Simulation summary

Calculations on LaOBiS2 [P4/nmm, #129] ([110] axis strained by +1.5%, remaining dimensions unchanged) with r2SCAN+rVV10 yield a CBM effective mass of 0.23 m_e.

With DFT-PBE, we obtain for monoclinic hafnium oxide [P21/c, #14] ((001) biaxial strain, ε = +1.2%) a CBM effective mass of 1.39 m_e.

Calculations on cesium silver indium chloride double perovskite ((001) biaxial strain, ε = +1.5%) with DFT-PBEsol yield a CBM effective mass of 0.27 m_e.

With PBE+D3(BJ), we obtain for HfSnS4 [P3m1, #156] a CBM effective mass of 0.55 m_e.

Calculations on Sr4Nb2O9 [P-3m1] (on the lattice of Ba4Nb2O9) with DFT-PBE yield a CBM effective mass of 0.85 m_e.

Calculations on AlGaO3 [R3c, #161] (ε_biax = +3.6% in the (0001) plane, all other strains zero) with WC yield a CBM effective mass of 0.30 m_e.

Calculations on Cs2BiSbO4 [C2] with DFT-PBEsol yield a CBM effective mass of 0.83 m_e.

Calculations on Na2PtC2 [P-3m1] with optB88-vdW yield a CBM effective mass of 0.14 m_e.